{"compound": "Ag8Cu", "space_group": "P-3m1", "method": "LAK", "density of states within about 0.2 eV of the Fermi level [states/eV per atom]": 0.257}
{"compound": "Pd3Ba2O5", "space_group": "Cmmm, No. 65", "method": "vdW-DF3-opt2", "density of states within about 0.2 eV of the Fermi level [states/eV per atom]": 0.649}